Calculated properties

crystal	space group	case	theory	remark	result
Hf$_2$CSn MAX phase	-	lead replacing tin, doped with 25% lead	r2SCAN	-	density of states within about 0.4 eV of the Fermi level 0.341 states/eV per atom
WMoGe$_2$Si$_2$	No. 65	aluminum replacing germanium, 1 out of 12	PBE	-	density of states within about 0.4 eV of the Fermi level 0.209 states/eV per atom
hafnium titanium selenide HfTiSe$_4$	No. 164	neutral antisite titanium on the hafnium sublattice, supercell size: 24 atoms	r2SCAN	-	density of states within about 0.4 eV of the Fermi level 0.188 states/eV per atom
Al-Fe-Co compound AlFeCo$_2$	No. 123	molybdenum replacing iron, doped with 25% molybdenum	PBEsol	-	density of states within about 0.4 eV of the Fermi level 0.689 states/eV per atom; spin polarisation near the Fermi level -3.12 %; net spin moment of the cell 16.23 μB; largest spin moment on one atom 2.664 μB
AlB$_2$ (aluminum diboride)	No. 191	-	LAK	doubtful	density of states within about 0.4 eV of the Fermi level 0.095 states/eV per atom
Ti-Nb-Ru compound Ti$_4$NbRu$_5$	No. 83	-	PBEsol	-	density of states within about 0.4 eV of the Fermi level 0.434 states/eV per atom
B1 scandium antimonide	-	-	PBE	-	density of states within about 0.4 eV of the Fermi level 0.209 states/eV per atom; Drude plasma energy (mean over directions) 2.874 eV; resistivity times mean free path, ρλ (mean over directions) 40.26 10⁻¹⁶ Ω m²
YbScSi2	Amm2	Ga substituting for Si (8-fold site), under +0.75% of biaxial strain in the (100) plane (on the ordered crystal's own axes), 25% Ga	PBE	doubtful	density of states within about 0.4 eV of the Fermi level 0.629 states/eV per atom
Mg-Hf-Sn compound Mg$_{14}$HfSn	No. 38	neutral oxygen in an interstitial position, supercell size: 32 atoms	LDA	-	density of states within about 0.4 eV of the Fermi level 0.455 states/eV per atom
Li-Ag-Al compound Li$_2$AgAl	No. 216	neutral lithium vacancy (next to 4 Ag and 4 Li), supercell size: 32 atoms	PBEsol	-	density of states within about 0.4 eV of the Fermi level 0.331 states/eV per atom
MnFe2Co	P2/m	Ni substituting for Fe, 12.5% Ni	PBE	-	density of states within about 0.4 eV of the Fermi level 1.230 states/eV per atom; spin polarisation near the Fermi level 9.87 %; net spin moment of the cell 32.19 μB; largest spin moment on one atom 2.435 μB
tungsten molybdenum silicide W$_2$Mo$_3$Si$_3$	No. 72	bismuth replacing silicon (next to 4 Mo, 2 Si and 4 W), doped with 16.7% bismuth	PBEsol	-	density of states within about 0.4 eV of the Fermi level 0.645 states/eV per atom
zirconium germanide Zr$_5$Ge$_3$	No. 193	tin replacing germanium, doped with 16.7% tin	PW91	-	density of states within about 0.4 eV of the Fermi level 0.529 states/eV per atom
Rh-Co-Ni compound Rh$_3$Co$_2$Ni	No. 155	-	LDA	-	density of states within about 0.4 eV of the Fermi level 1.445 states/eV per atom; spin polarisation near the Fermi level -5.66 %; largest spin moment on one atom 1.678 μB
Pd$_4$GeSi	No. 174	arsenic replacing germanium (site 3 of 3), 1 out of 6	PBEsol	-	density of states within about 0.4 eV of the Fermi level 0.224 states/eV per atom
indium iron oxide InFe$_3$O$_6$	No. 146	neutral antisite iron on the indium sublattice, supercell size: 40 atoms	PBEsol	-	density of states within about 0.4 eV of the Fermi level 0.703 states/eV per atom; spin polarisation near the Fermi level -64.43 %; net spin moment of the cell 33 μB; largest spin moment on one atom 3.496 μB
hcp magnesium	No. 194	-	r2SCAN	-	density of states within about 0.4 eV of the Fermi level 0.364 states/eV per atom
PtSSe	C2/m	neutral S vacancy, 36-atom cell	rev-vdW-DF2	-	density of states within about 0.4 eV of the Fermi level 0.246 states/eV per atom
thorium rhenium boride ThReB$_4$	No. 65	tungsten replacing rhenium, 1 out of 4	LDA	-	density of states within about 0.4 eV of the Fermi level 0.313 states/eV per atom
zirconium tantalum carbide Zr$_3$TaC$_4$	No. 221	-	LAK	-	density of states within about 0.4 eV of the Fermi level 0.181 states/eV per atom
HfZrTi$_2$Si$_3$Ge	No. 6	-	PBE	-	density of states within about 0.4 eV of the Fermi level 0.385 states/eV per atom; energy of mixing from HfTi3Si3Ge and HfZr3Si3Ge in the Pm structure 14.36 meV/atom
tantalum niobium vanadium nitride Ta$_3$Nb$_4$VN$_8$	No. 8	neutral niobium vacancy (site 2 of 4), supercell size: 32 atoms	PBEsol	-	density of states within about 0.4 eV of the Fermi level 0.247 states/eV per atom
Si$_5$C$_4$Ge	No. 8	gallium replacing silicon (next to 3 C), 1 out of 15	PBE	-	density of states within about 0.4 eV of the Fermi level 0.062 states/eV per atom
tungsten chromium oxide WCr$_3$O$_8$	No. 65	neutral lithium in an interstitial position, supercell size: 24 atoms	PBEsol	-	density of states within about 0.4 eV of the Fermi level 0.297 states/eV per atom; spin polarisation near the Fermi level 52.86 %; net spin moment of the cell 16.3 μB; largest spin moment on one atom 2.556 μB